Calculations on a Va_Ga center in monoclinic gallium oxide (charge +2, spin 3/2, on the Ga site with 4 O at a mean 1.84 Å, about C1 symmetry, nucleus: Ga with 6 O at 1.85 to 2.22 Å, part of the defect, 3.5 Å from the atom with the most spin) with r2SCAN on HSE06 geometries (remark: a lower, rearranged state exists; the state is in doubt; the ground state is unsure) yield a C_Q(⁶⁹Ga) of 32.0 MHz and a spin-up minus spin-down electron count in the atom's Voronoi cell of -0.011 electrons.

With r2SCAN-D4//PBE0-D3(BJ), we obtain for the gas-phase reaction GaH2Cl → GaH + HCl (remark: not checked against measurements) a ΔH‡ (298 K), one step of 203.7 kJ/mol.